DFT-r2SCAN gives Mg2Zn3 (space group Cmce, #64) an interband ε2 (3 eV) of 10 and an interband ε2 (5 eV) of 2.1.

DFT-r2SCAN predicts that CaMg2 (space group Fd-3m, #227) has an interband ε2 (3 eV) of 6.2 and an interband ε2 (5 eV) of 2.7.

DFT-r2SCAN predicts that ZrTiRh (space group P4/nmm) has an interband ε2 (3 eV) of 17 and an interband ε2 (5 eV) of 11.

DFT-r2SCAN predicts that SrPdZn2Sn (space group Imm2) has an interband ε2 (3 eV) of 7.0 and an interband ε2 (5 eV) of 5.6.

DFT-r2SCAN gives Y2GaSn (space group Amm2, #38) an interband ε2 (3 eV) of 12 and an interband ε2 (5 eV) of 11.

DFT-r2SCAN gives Pd8Bi2As (space group C2/m, #12) an interband ε2 (0.5 eV) of 70, an interband ε2 (0.75 eV) of 53, an interband ε2 (1 eV) of 41, an interband ε2 (1.25 eV) of 30, an interband ε2 (1.5 eV) of 25 and an interband ε2 (2 eV) of 19.

DFT-r2SCAN gives Ta6MoPt (space group I4/mmm, #139) an interband ε2 (0.5 eV) of 83, an interband ε2 (0.75 eV) of 57, an interband ε2 (1 eV) of 47, an interband ε2 (1.25 eV) of 40, an interband ε2 (1.5 eV) of 35 and an interband ε2 (2 eV) of 27.

DFT-r2SCAN gives Ca2PtCuN (space group P4/mmm, #123) an interband ε2 (0.5 eV) of 15, an interband ε2 (0.75 eV) of 12, an interband ε2 (1 eV) of 11, an interband ε2 (1.25 eV) of 13, an interband ε2 (1.5 eV) of 13 and an interband ε2 (2 eV) of 20.

DFT-r2SCAN predicts that Ni5SiB (space group P4/mmm, #123) has an interband ε2 (3 eV) of 11 and an interband ε2 (5 eV) of 7.0.

DFT-r2SCAN gives Ta4Rh5In (space group P4/mmm, #123) an interband ε2 (3 eV) of 17 and an interband ε2 (5 eV) of 12.

DFT-r2SCAN predicts that NbMo4Cr (space group P4/mmm) has an interband ε2 (3 eV) of 24 and an interband ε2 (5 eV) of 19.

DFT-r2SCAN gives Sr2PdZn4Si3 (space group P-4m2, #115) an interband ε2 (0.5 eV) of 34, an interband ε2 (0.75 eV) of 17, an interband ε2 (1 eV) of 20, an interband ε2 (1.25 eV) of 18, an interband ε2 (1.5 eV) of 12 and an interband ε2 (2 eV) of 19.

DFT-r2SCAN predicts that Zr3CSbN (space group P-3m1, #164) has an interband ε2 (0.5 eV) of 83, an interband ε2 (0.75 eV) of 51, an interband ε2 (1 eV) of 37, an interband ε2 (1.25 eV) of 29, an interband ε2 (1.5 eV) of 29 and an interband ε2 (2 eV) of 19.

DFT-r2SCAN gives Sc4Ir5Zn (space group P4/mmm, #123) an interband ε2 (3 eV) of 8.6 and an interband ε2 (5 eV) of 18.

DFT-r2SCAN gives Co2Ir (space group Immm) an interband ε2 (3 eV) of 17 and an interband ε2 (5 eV) of 6.6.

DFT-r2SCAN gives SrNi3Zn9 (space group C2/m, #12) an interband ε2 (3 eV) of 13 and an interband ε2 (5 eV) of 5.9.

DFT-r2SCAN gives Pa2Ru6P (space group Fm-3m, #225) an interband ε2 (0.5 eV) of 73, an interband ε2 (0.75 eV) of 42, an interband ε2 (1 eV) of 34, an interband ε2 (1.25 eV) of 26, an interband ε2 (1.5 eV) of 23 and an interband ε2 (2 eV) of 22.

DFT-r2SCAN gives Ta3Au (space group P4/mmm, #123) an interband ε2 (0.5 eV) of 94, an interband ε2 (0.75 eV) of 46, an interband ε2 (1 eV) of 38, an interband ε2 (1.25 eV) of 40, an interband ε2 (1.5 eV) of 31 and an interband ε2 (2 eV) of 18.

DFT-r2SCAN predicts that FeNi2Pt (space group I-4m2, #119) has an interband ε2 (3 eV) of 15 and an interband ε2 (5 eV) of 5.6.

DFT-r2SCAN gives PrAsS (space group Pnma, #62) an interband ε2 (3 eV) of 9.1 and an interband ε2 (5 eV) of 11.

DFT-r2SCAN gives Zr8In (space group I4/mmm, #139) an interband ε2 (0.5 eV) of 107, an interband ε2 (0.75 eV) of 73, an interband ε2 (1 eV) of 60, an interband ε2 (1.25 eV) of 36, an interband ε2 (1.5 eV) of 28 and an interband ε2 (2 eV) of 20.

DFT-r2SCAN gives CeCoSi (space group P4/nmm, #129) an interband ε2 (3 eV) of 11 and an interband ε2 (5 eV) of 8.4.

DFT-r2SCAN gives CuIn2S4 (space group Fd-3m, #227) an interband ε2 (0.5 eV) of 21, an interband ε2 (0.75 eV) of 5.0, an interband ε2 (1 eV) of 5.2, an interband ε2 (1.25 eV) of 1.5, an interband ε2 (1.5 eV) of 0.84 and an interband ε2 (2 eV) of 0.57.

DFT-r2SCAN gives La2MgAl (space group Imm2, #44) an interband ε2 (3 eV) of 11 and an interband ε2 (5 eV) of 5.5.